Computed values

TlAsH4 [C2] by PET-OMat-S (machine-learned potential) → average volume per atom 16.9 Å³/atom
Sc2TiCu [P4/mmm] by DFT-r2SCAN → average volume per atom 18.9 Å³/atom
Ta3Ti2W3 [Immm], -1.6% uniaxial strain along [001] by PET-MAD-S 1.6 (machine-learned potential) → average volume per atom 16.9 Å³/atom
Cs2Rh2NiS4 [Cmcm] by DFT-PBEsol → average volume per atom 24.3 Å³/atom
AlSnSb [P-3m1] by BLYP → average volume per atom 34.9 Å³/atom
ordered MgGe0.5Sn1.5O3 [Cm] by DFT-HSE06 → average volume per atom 17.4 Å³/atom
Ni12AlP3 [P4/mmm] by DFT-HSE06 → average volume per atom 10.4 Å³/atom
Zr2NbNi4Si4 [Imm2] by MACE-MPA-0 (machine-learned potential) → average volume per atom 14.0 Å³/atom
MgPbSnSe3 [P3m1] by DFT-PBEsol → average volume per atom 25.2 Å³/atom
Rb2MoOCl5 [I4mm], +1% biaxial strain in the (110) plane by DFT-r2SCAN → average volume per atom 27.6 Å³/atom
FeCoPt4Ni4 [P4mm] by PET-OMat-S (machine-learned potential) → average volume per atom 13.0 Å³/atom
C2H3P [Cmc2_1] by HSE06+D3 (remark: doubtful: two programs disagree under rVV10) → average volume per atom 14.4 Å³/atom